{"formula": "MgCd2C3N6", "sg": "C2/m", "xc": "rVV10", "remark": "doubtful: it includes the strain energy of another functional's geometry", "enthalpy of mixing ΔH_mix from the R-3m end members MgCN2 and CdCN2 [meV atom⁻¹]": 3.486}